Calculated properties

When Hf4Ni3 (space group P6/mmm, no. 191) is calculated with PBEsol, the density of states within about 0.2 eV of the Fermi level is 0.739 states/eV per atom, the shear modulus (Hill average) is 67.85 GPa, the Young's modulus (Hill average) is 177.6 GPa, the elastic constant C11 is 281.5 GPa, the elastic constant C12 is 104.8 GPa and the elastic constant C13 is 91.05 GPa.
When Ga4MnNi5 (space group P4/mmm, no. 123) is calculated with optB86b-vdW, the density of states within about 0.2 eV of the Fermi level is 0.520 states/eV per atom, the spin polarisation near the Fermi level is -8.48 % and the largest spin moment on one atom is 3.361 μB.
When In2Mg3Pd4 (space group P-3m1, no. 164) is calculated with HSE06, the density of states within about 0.2 eV of the Fermi level is 0.292 states/eV per atom.
We ran r2SCAN on AuCuSn (space group I4/mmm, no. 139) (+2% biaxial strain in the (001) plane) and found that its density of states within about 0.2 eV of the Fermi level is 0.301 states/eV per atom and its mean in-plane stress, positive in tension is 1.913 GPa.
When Au7Cu2 (space group P-31m, no. 162) is calculated with LDA (VWN), the density of states within about 0.2 eV of the Fermi level is 0.277 states/eV per atom.
We ran HSE06 on LaOSnSr2 (space group P4/mmm, no. 123) and found that its density of states within about 0.2 eV of the Fermi level is 0.425 states/eV per atom.
We ran vdW-DF-C09 on AgCdCuPbSe2Te2 (space group P1, no. 1) and found that its density of states within about 0.2 eV of the Fermi level is 0.261 states/eV per atom.
We ran r2SCAN on CdCu3Mg2Y3 (space group Amm2, no. 38) (-2.25% biaxial strain in the (001) plane, other dimensions held) and found that its density of states within about 0.2 eV of the Fermi level is 0.731 states/eV per atom, its energy relative to the unstrained cell is 10.96 meV/atom and its mean in-plane stress, positive in tension is -3.857 GPa.
We ran HISS+SOC on Sr4AuZn3 (space group Pmm2) (-3% biaxial strain in the (001) plane) and found that its density of states within about 0.2 eV of the Fermi level is 0.651 states/eV per atom.
We ran HSE06 on Ir5MoRuW (space group Pmm2, no. 25) and found that its density of states within about 0.2 eV of the Fermi level is 0.381 states/eV per atom.
We ran r2SCAN on IrMg3Ta4 (space group Pmmm, no. 47) and found that its density of states within about 0.2 eV of the Fermi level is 0.718 states/eV per atom.
When Mn5Pt2PdNi2 (space group P4/mmm) is calculated with MS-B86bl, the density of states within about 0.2 eV of the Fermi level is 0.371 states/eV per atom, the spin polarisation near the Fermi level is -13.90 % and the largest spin moment on one atom is 3.945 μB.
When NbS2 (space group R-3m) (-3% uniaxial strain along [11-20]) is calculated with r²SCAN+rVV10, the density of states within about 0.2 eV of the Fermi level is 0.555 states/eV per atom, the mean Fermi velocity is 4.728 10⁵ m/s, the energy relative to the unstrained cell is 8.255 meV/atom and the uniaxial stress, positive in tension is -4.607 GPa.
When Nb5Ru (space group P4/mmm) (+1% biaxial strain in the (001) plane) is calculated with r2SCAN, the density of states within about 0.2 eV of the Fermi level is 0.743 states/eV per atom, the energy relative to the unstrained cell is 3.409 meV/atom and the mean in-plane stress, positive in tension is 3.436 GPa.
We ran PBEsol on Co2Mo3Pt2Ta (space group Fmm2, no. 42) and found that its density of states within about 0.2 eV of the Fermi level is 0.693 states/eV per atom.
When Ti2InN (space group R-3m) is calculated with PBEsol, the density of states within about 0.2 eV of the Fermi level is 0.685 states/eV per atom and the mean Fermi velocity is 2.456 10⁵ m/s.
We ran r2SCAN on Fe6GeIn (space group P4/mmm, no. 123) and found that its density of states within about 0.2 eV of the Fermi level is 0.467 states/eV per atom, its spin polarisation near the Fermi level is -7.37 % and its largest spin moment on one atom is 2.752 μB.
When N2PbSiTi4 (space group P2/m, no. 10) is calculated with r2SCAN, the density of states within about 0.2 eV of the Fermi level is 0.544 states/eV per atom.
We ran HSE06 on MnSb2Tb (space group P4/nmm, no. 129) (+2.4% biaxial strain in the (001) plane) and found that its density of states within about 0.2 eV of the Fermi level is 0.382 states/eV per atom, its spin polarisation near the Fermi level is 31.83 % and its largest spin moment on one atom is 6.157 μB.
When Nb8Ru (space group I4/mmm) (-0.5% uniaxial strain along [100]) is calculated with r2SCAN, the density of states within about 0.2 eV of the Fermi level is 0.949 states/eV per atom, the energy relative to the unstrained cell is 0.280 meV/atom and the uniaxial stress, positive in tension is -0.927 GPa.
We ran LAK on Pt3Ta (space group Pm-3m, no. 221) (-1% biaxial strain in the (110) plane) and found that its density of states within about 0.2 eV of the Fermi level is 1.124 states/eV per atom and its mean Fermi velocity is 2.694 10⁵ m/s.
When Co3MnPd (space group Imm2, no. 44) is calculated with LDA (remark: doubtful), the density of states within about 0.2 eV of the Fermi level is 1.432 states/eV per atom, the spin polarisation near the Fermi level is -16.60 % and the largest spin moment on one atom is 1.326 μB.
When A15 Cr3Pt (space group Pm-3n) (at 2.5 GPa) is calculated with r²SCAN+rVV10, the density of states within about 0.2 eV of the Fermi level is 1.386 states/eV per atom.
We ran r2SCAN on Ag3Al2Co2 (space group C2/m, no. 12) (-1.6% biaxial strain in the (001) plane) and found that its density of states within about 0.2 eV of the Fermi level is 0.542 states/eV per atom, its energy relative to the unstrained cell is 2.629 meV/atom and its mean in-plane stress, positive in tension is -1.895 GPa.